Task: estimate the r2SCAN+rVV10 with HSE06 band edges result for the hexagonal GaN(11-20)/MgAl2O4(111) interface.
Answer: valence offset (film less substrate) 0.86 eV and conduction offset (film less substrate) -3.21 eV

Task: estimate the r2SCAN+rVV10 result for a MgO(100)/tetragonal MoO2(001) stack (remark: this method missed its lab check).
Answer: static permittivity of the film's bulk crystal along the normal 9.38 and electronic permittivity of the film's bulk crystal along the normal 3.01

Task: estimate the a dielectric-dependent hybrid + SOC result for β-Al0.75Ga1.25O3/β-Al0.5In0.25Ga1.25O3 on β-Al0.5In0.25Ga1.25O3(001).
Answer: electron barrier from the first layer into the second -0.418 eV, computed first layer's gap 5.611 eV and computed second layer's gap 5.105 eV

Task: estimate the r2SCAN with HSE06 band edges result for BeCo/6H-SiC(0001) (remark: this method failed its lab check).
Answer: electron barrier 0.83 eV and hole barrier 2.08 eV